The reaction O-[C3H9Si]* + Si(NCO)4 → O-Si(NCO)3* + [C3H9Si]NCO at a full inhibitor layer of (dimethylamino)trimethylsilane (bound by SiMe3(NMe2) + H* → SiC3H9* + C2H7N; 0.7 per nm²) on methylated amorphous SiO2 (a model of SiOCH), with 2.8 Si-CH3 and 1.4 OH per nm² (1.45 nm² cell) was studied in r2SCAN+rVV10 (remark: one patch of a glass that a learned potential made; the slab may have a lower form), where its Bader partial charge on the reacting O atom in the transition-state structure equals -1.65 e and its Bader partial charge on the reacting N atom in the transition-state structure equals -1.77 e. Within transition-state theory on optB88-vdW//r2SCAN+rVV10, SiH3(NSi2H6) adsorbed on a full inhibitor layer of aniline (bound by aniline → C6H6N* + ½ H2; 2.7 per nm²), less one molecule per cell, on clean tungsten (110) surface (cell footprint 1.48 nm²) (remark: not checked against measurements; with estimated vibrations) is found to have an Arrhenius parameter Ea of molecular desorption at 250 °C of 3.10 eV, a log10 k_des (k_des in s⁻¹) for desorption of the intact molecule at 150 °C of -15.4, a log10 k_des (k_des in s⁻¹) for desorption of the intact molecule at 250 °C of -8.3 and a log10 k_des (k_des in s⁻¹) for desorption of the intact molecule at 350 °C of -3.5.